When the B in-diffusion saddle point for the mixed Al–Rh termination of RhAl(110) (1.3 boron atoms nm⁻², on the path linking the energetically preferred surface and subsurface (to 2.15 Å depth) positions) is calculated with rev-vdW-DF2 (remark: run without spin, though it may be magnetic), the lower frequency of the two B modes orthogonal to the reaction coordinate in a rigid host is 626 1/cm and the higher of the two B vibrational frequencies perpendicular to the path (host atoms fixed) is 808 1/cm.